DFT results

According to r²SCAN, orthorhombic SnSi4 in Imm2 has a mean atomic volume of 22.6 Å^3/atom.
At the r²SCAN level, monoclinic HfSn7B4N4 in Cm shows a computed Eg of 0.00 eV.
According to HSE06, orthorhombic TiCuB in Cmcm has an electronic density of states near the Fermi level (within about 0.2 eV) of 0.257 states/eV per atom.
According to HSE06, the neutral palladium vacancy (VPd) in monoclinic ScPdGa4 in P21/m (24-atom cell, μi = μi(pure element)) (remark: doubtful: it includes the strain energy of another functional's geometry) has a ΔEf of 1.93 eV.
At the HISS level, the (110) surface of MgCd4O5 in I4/mmm (6.9 Å film) (remark: doubtful: this k-mesh is coarse for a metal) shows a CBM depth below vacuum of 3.56 eV.
At the PET-OMAD-S (machine-learned potential) level, a rhombohedral Pd2AuSn4(10-11) slab in R-3m (film thickness 11.2 Å) shows a γ_surf of 0.71 J/m2.
According to r²SCAN, an orthorhombic YPd2Ga(001) slab in Pnma (film thickness 8.3 Å) has an electronic density of states near the Fermi level (within about 0.2 eV) of 0.490 states/eV per atom.
At the r2SCAN+D3(BJ) level, a monoclinic Y2Nb2C3(001) slab in C2/m (film thickness 10.9 Å) shows a γ_surf of 2.03 J/m2.
At the HSE06 level, a neutral Lu vacancy in C15 LuRh2 in Fd-3m (24-atom cell) shows an electronic density of states near the Fermi level (within about 0.4 eV) of 0.527 states/eV per atom.
According to PET-OMat-S (machine-learned potential), orthorhombic Na4MgZnCl4Br4 in Immm has a shear sound speed (polycrystalline) of 1.899 km s⁻¹ and a θD from the mean sound velocity of 210.2 K.
According to PBEsol, the (100) surface of CoPd3Ni4 in I4/mmm (7.4 Å film) has a magnetization M of 0.74 Bohr magnetons per atom.
At the LDA level, a sheet of VCl3 in C2/m (2 layers) shows a magnetization M of 0.50 Bohr magnetons per atom.
According to r2SCAN+SOC, tetragonal Ca2AgAl7 in P4mm has an electronic density of states near the Fermi level (within about 0.4 eV) of 0.231 states/eV per atom.
According to PBEsol, triclinic PdSeI2 in P-1 has a lattice parameter a of 4.076 Å, a cell length b of 6.856 Å, a lattice parameter c of 8.845 Å, a volumetric mass density of 6.470 g cm⁻³, a mean distance to the closest neighbouring atom of 2.552 Å and a minimum interatomic distance of 2.439 Å.
According to HSE06, a chlorine-for-oxygen substitution (ClO) in cubic Ra2FeTaO6 in Fm-3m (1 out of 24) (remark: not the ground state; doubtful: the run may have ended in a false, metastable or unconverged electronic or spin state) has a computed widest band gap in the vicinity of the Fermi level of 2.369 eV, a computed HOMO-LUMO energy gap ΔEHL of 0.000 eV and a largest on-site spin moment of 4.112 μB.
At the MACE-MPA-0 (machine-learned potential) level, a cubic Y2CoZn(110) slab in Fm-3m (film thickness 9.6 Å) shows a γ_surf of 0.97 J/m2.
At the HSE06 level, a neutral indium-on-strontium antisite defect (InSr) in tetragonal SrIn6Ga2 in P4/mmm (36-atom supercell) shows an electronic density of states near the Fermi level (within about 0.4 eV) of 0.392 states/eV per atom.
At the HSE06 level, a tetragonal CaLa2O2(101) slab in I4/mmm (film thickness 12.0 Å) (remark: doubtful: it includes the strain energy of another functional's geometry) shows a γ_surf of 0.58 J/m2.
At the r²SCAN level, N substituting for O (next to 2 V) in K2CoV2O7 in P-421m (1 in 14) shows a lattice parameter a of 8.376 Å, a lattice parameter c of 5.607 Å, a mean dopant–neighbour distance over the 2 closest atoms of 1.764 Å and an atomic volume change ΔΩ/Ω0 of -0.481 %.
According to PBEsol, NiRu2Si2 in Pmma has an electronic density of states near the Fermi level (within about 0.4 eV) of 0.830 states/eV per atom.
According to r2SCAN+rVV10, an orthorhombic TiSi(010) slab in Cmmm (film thickness 6.2 Å) has a vacuum work function of 3.61 eV.
According to LDA, a 2D slab of monoclinic Nb2RhS6 in C2/m (thickness of 2 layers) has an electronic density of states near the Fermi level (within about 0.2 eV) of 0.332 states/eV per atom.
At the HSE06 level, a slab cut parallel to the (100) plane of CdHgS2 (roughly 10 Å in thickness, a {110} face of the cubic parent, outermost sulfur substituted with tellurium) shows an ionization potential (IP) of 5.23 eV.
At the HSE06 level, a monoclinic CuAlSeTe(010) slab in Cc (film thickness 4.1 Å) shows a computed Eg of 3.32 eV.